First-principles data

Compound  Symmetry  Theory  Result
CaPtP2O8  P-3, trigonal  DFT-r2SCAN  average Bader volume per Ca atom 12.9 Å^3; average Bader volume per Pt atom 12.2 Å^3; average Bader volume per P atom 2.8 Å^3; average Bader volume per O atom 13.5 Å^3
K2Mn2S3O12  P2_13, cubic  r2SCAN+U  total magnetic moment per atom 0.00 μ_B/atom
K2B4O5(OH)4·H2O  P-1, triclinic  DFT-r2SCAN  C24 2.2 GPa; C25 -2.3 GPa; C26 3.3 GPa; C34 0.5 GPa; C35 -1.0 GPa; C36 -0.9 GPa
Ir3InB (iridium indium boride)  Pm-3m, cubic  DFT-r2SCAN  real part of the relative permittivity at 633 nm 11; imaginary relative permittivity (2nk) at 633 nm 21
MgZr6Zn2 intermetallic  C2/m, monoclinic  DFT-r2SCAN  Zr 4d contribution to N(EF) in states per eV per Zr atom 1.03; Zn 3d contribution to N(EF) in states per eV per Zn atom 0.014
Na2Cr2US6 (sodium chromium uranium sulfide)  C2/m, monoclinic  DFT-r2SCAN  occupied S 3p band center relative to the valence band maximum -3.32 eV
Ta6FeIn intermetallic  Pm-3, cubic  DFT-r2SCAN  electric field gradient Vzz at Ta 18.8 ×10²¹ V/m²; η of the EFG at Ta 1; absolute value of the nuclear quadrupole coupling constant of tantalum 1440 MHz; highest ν_NQR(Ta) 276 MHz; electric field gradient Vzz at Fe 0.00 ×10²¹ V/m²; electric field gradient Vzz at In 0.00 ×10²¹ V/m²
FrAs2 (francium arsenide)  C2/m, monoclinic  r2SCAN+rVV10  minimum As–As interatomic distance 2.47 Å; minimum Fr–Fr interatomic distance 3.75 Å
C10H6OS2  P2_12_12_1, orthorhombic  DFT-HSE06  theoretical Eg^dir 3.23 eV; theoretical band gap with SOC 3.23 eV
CaNiPt3O8 (calcium nickel platinum oxide)  R-3m, rhombohedral  r2SCAN+U  effective mass of conduction electrons within the a–b plane 1.7 mₑ; electron effective mass me* along the c direction 3.5 mₑ
TiCoRh4Zn2 intermetallic  P4/mmm, tetragonal  DFT-r2SCAN  E_form -0.53 eV per atom
GdMo16O44 (gadolinium molybdenum oxide)  P1, triclinic  r2SCAN+U  total magnetic moment per atom 0.13 μ_B/atom
Mn2Rh2O7 (manganese rhodium oxide)  Fd-3m, cubic  r2SCAN+U  unscreened plasma frequency 1.90 eV; Fermi velocity vF (rms) 1.69 ×10⁵ m/s; ρλ 26.2 ×10⁻¹⁶ Ω m²; spin polarization of the current 100 %
MgZr2N3  Pnma  DFT-r2SCAN  C11 451 GPa; C12 114 GPa; C13 116 GPa; C22 471 GPa; C23 117 GPa; C33 455 GPa
NbNi9Ge2  P4/mmm  DFT-r2SCAN  width of the hyperbolic region 0.00 eV; mean imaginary dielectric constant ε₂ due to interband transitions at wavelengths of 800 to 2500 nm 56
SrMg2Cu9 intermetallic  P6_3/mmc, hexagonal  DFT-r2SCAN  Cu 3d orbital occupancy per atom 9.8; centre of gravity of the occupied Cu 3d states with respect to the Fermi energy -3.17 eV
Sr2MnNi3As4 (strontium manganese nickel arsenide)  P-4m2, tetragonal  DFT-r2SCAN  C11 153 GPa; C12 51.4 GPa; C13 60.5 GPa; C33 140 GPa; C44 62.4 GPa; C66 37.5 GPa
YbBa2SbO6  Fm-3m, cubic  DFT-r2SCAN  μ_0M_s 0.079 T
Ta2RuAu  I4/mmm  DFT-r2SCAN  C11 281 GPa; C12 268 GPa; C13 173 GPa; C33 410 GPa; C44 129 GPa; C66 143 GPa
BaPtAgSn2 intermetallic  P4/nmm, tetragonal  DFT-r2SCAN  real part of the relative permittivity at 633 nm -6.9; imaginary relative permittivity (2nk) at 633 nm 14
K4P2Se6·4H2O  Cmce, orthorhombic  DFT-r2SCAN  electron DOS mass mde 1.1 mₑ; CB effective density of states at 300 K 2.8e+19 cm⁻³; energy distance from the lowest conduction band to the next 0.26 eV; hole mass 3.6 mₑ; valence band DOS mass 3.8 mₑ; effective valence band density of states (300 K) 1.9e+20 cm⁻³
K4CuZn3F12 (potassium copper zinc fluoride)  I4/mmm, tetragonal  r2SCAN+U  average K Bader charge 0.90 e; average Cu Bader charge 1.45 e; average Zn Bader charge 1.52 e; average F Bader charge -0.80 e
Sr2InGa3 intermetallic  Fmmm, orthorhombic  DFT-r2SCAN  DOS at EF 0.41 per eV per atom
Ca2InBiN (calcium indium bismuth nitride)  P4/mmm, tetragonal  DFT-r2SCAN  interband ε2 at 3 eV 11; interband ε2 at 5 eV 8.2
Ta3SiS6  P6_3/mcm, hexagonal  DFT-r2SCAN  color coordinate L* 69; a* coordinate in CIELAB color space -1; b* -3; CIELAB chroma C* 3
orthorhombic CaKF3  Pnma, orthorhombic  DFT-r2SCAN  electron effective mass m* 0.57 mₑ
La5CuPb3 intermetallic  P6_3/mcm, hexagonal  DFT-r2SCAN  average La Bader charge 1.28 e; average Cu Bader charge -1.00 e; average Pb Bader charge -1.80 e
V2AmK2RbO8  P-3m1, trigonal  DFT-r2SCAN  E_form -2.67 eV per atom
Cu2GdLaO2Se2  P4mm, tetragonal  DFT-r2SCAN  electric field gradient Vzz at O -1.19 ×10²¹ V/m²; η of the EFG at O 0.09; absolute value of the nuclear quadrupole coupling constant of oxygen 0.738 MHz; highest ν_NQR(O) 0.221 MHz
CaSr2TeO6  Fm-3m, cubic  r2SCAN shifted to the HSE06 gap  long-wavelength index of refraction 1.82; electronic part of the relative permittivity (εel) 3.31; optical constant n at 589 nm 1.84; Abbe coefficient 51; direct absorption edge (α = 1 μm⁻¹) 6.27 eV; theoretical E_onset − Eg 0.95 eV
BaEuMnS3 (barium europium manganese sulfide)  Cmcm, orthorhombic  r2SCAN+rVV10  total magnetic moment per atom 0.33 μ_B/atom
SrAu2Zn intermetallic  Pnma, orthorhombic  DFT-r2SCAN  Au 5d orbital occupancy per atom 9.8; centre of gravity of the occupied Au 5d states with respect to the Fermi energy -4.65 eV; Zn 3d orbital occupancy per atom 10; centre of gravity of the occupied Zn 3d states with respect to the Fermi energy -7.56 eV